First-principles data

trigonal Ga7AlP8 in P3m1, no. 156, -1% biaxial strain in the (0001) plane by PBEsol → hole mass (harmonic mean over directions) 0.283 m_e, energy relative to the unstrained cell 2.754 meV/atom, mean in-plane stress, positive in tension -2.075 GPa
tetragonal Co2Pd3Si10 in I4/mmm, no. 139, -0.8% biaxial strain in the (001) plane by PBEsol → density of states within about 0.4 eV of the Fermi level 0.270 states/eV per atom, energy relative to the unstrained cell 0.624 meV/atom, mean in-plane stress, positive in tension -0.891 GPa
trigonal Al2SbAs in P3m1, no. 156 by PBE+D3(BJ) → lowest optical phonon at the zone centre (negative if imaginary) 51.82 cm⁻¹
SrMgS2 in R-3m by PBE → hole mass (harmonic mean over directions) 0.468 m_e
trigonal Cd2Mg2S3Te in P3m1, no. 156 by optB88-vdW → mean electron effective mass 0.15 electron masses
monoclinic CoPdNi2 in C2/m, no. 12, -1% uniaxial strain along [100] by EAM (force field) → volume 12.1 Å³ per atom
Ba6VSiO10 in I-42m by PBEsol → volume 16.9 Å³ per atom
orthorhombic Cd6B2C3O3 in Pmm2, no. 25 by MACE-MPA-0 (machine-learned potential) → volume 14.9 Å³ per atom
Ga2AlNAs2 in P3m1 by PBEsol → elastic constant C33 193.2 GPa, elastic constant C44 38.83 GPa, Poisson's ratio (Hill average) 0.308, Vickers hardness (empirical estimate) 5.898 GPa, longitudinal speed of sound in a polycrystal 5.312 km/s, transverse speed of sound in a polycrystal 2.799 km/s
monoclinic Sn2HfSiO8 in C2, no. 5 by MACE-MPA-0+D3(BJ) (machine-learned potential) → volume 19.3 Å³ per atom
cubic ErNbMo4 in F-43m, no. 216 by PBEsol → volume 17.7 Å³ per atom
2H-WSe2, +4.5% biaxial strain in the (0001) plane by GW (G0W0@PBE) (remark: doubtful) → calculated band gap 0.88 eV [lab value: unstrained WSe2 (P63/mmc): band gap 1.16 eV (single crystal, indirect, photocurrent spectroscopy)]
trigonal SiGe in P3m1, no. 156 by GFN1-xTB (tight binding) → shear modulus (Hill average) 37.35 GPa, Young's modulus (Hill average) 96.36 GPa, elastic constant C11 133.2 GPa, elastic constant C12 54.69 GPa, elastic constant C13 40.76 GPa
trigonal Al2NP in P3m1, no. 156, at 15 GPa by PBE → volume 13.7 Å³ per atom
rhombohedral Ti2NbTa2C5 in R3m, no. 160, at 4.5 GPa by PET-OMat-S (machine-learned potential) → volume 10.7 Å³ per atom
cubic Sn3SiC4 in P-43m, no. 215 by LAK → mean electron effective mass 1.39 electron masses